Calculated properties

PbTe3 (P4/mmm) / HSE06 hybrid DFT / min. optical phonon freq. at Γ (imag. as negative): 34.92 1/cm
CuInBi (P63mc), on the lattice of AuInBi / HSE06 hybrid DFT / min. optical phonon freq. at Γ (imag. as negative): 13.72 1/cm
chromium monocarbide (CrC) (Fm-3m), +1.6% equibiaxial strain in (110) / DFT (PBEsol) / min. optical phonon freq. at Γ (imag. as negative): 440.1 1/cm
Hf2SnSe6 (P-3m1) / r2SCAN+D3(BJ) / min. optical phonon freq. at Γ (imag. as negative): 17.17 1/cm
LiAuTe2 (P3m1) / DFT (PBEsol) / min. optical phonon freq. at Γ (imag. as negative): 35.52 1/cm
IrPdCuAl (F-43m), +1% uniaxial strain along [110], other dimensions held / r2SCAN meta-GGA / min. optical phonon freq. at Γ (imag. as negative): 151.0 1/cm
SO2 (Aea2), at 3 GPa / HSE06+D3 / min. optical phonon freq. at Γ (imag. as negative): 76.34 1/cm
Sr2BeN2 (I4/mmm) / r2SCAN meta-GGA / min. optical phonon freq. at Γ (imag. as negative): 110.1 1/cm / orientation-averaged phonon thermal conductivity at room temperature: 8.188 W/m-K / κL perpendicular to c at room temperature: 8.412 W/m-K / phonon thermal conductivity along the c-axis at room temperature: 7.739 W/m-K / orientation-averaged phonon thermal conductivity at room temperature for isotopically pure material: 8.216 W/m-K